First-principles data

| formula | space group | theory | result | measured |
|---|---|---|---|---|
| MnCo₂ | I4/mmm | PBE | calculated density 8.62 g/cc; energy relative to competing phases 83 meV/atom; atomisation energy per atom 4.62 eV/atom; Fermi-level density of states 1.17 per eV per atom | - |
| MnO2 | R-3m | r2SCAN+rVV10 | calculated density 4.64 g/cc; energy relative to competing phases 89 meV/atom; atomisation energy per atom 5.04 eV/atom | MnO2 (phase not stated): cohesive energy 1299.1 kJ/mol, or 4.4881 eV per atom (enthalpy of atomisation at 298 K); MnO2 (pyrolusite (beta, rutile type), P42/mnm): density 5 g/cm³ (approximate value) |